Simulation summary

According to r2SCAN+rVV10, tetragonal TlAuS2 (P4/mbm) has a net spin moment of 0.0 Bohr magnetons per atom.
According to DFT-PBE, rhombohedral KRuO3 (R-3) has a mass per unit volume of 4.15 g/cc, an energy relative to competing phases of 21 meV per atom and a cohesive energy E_c of 4.63 eV per atom.
According to DFT-PBE, K2AuSb (Cmcm) has a calculated band gap of 1.0 eV.
According to DFT-r2SCAN, cubic LiZrPtZn (F-43m) has a formation energy per atom of -0.7 eV per atom.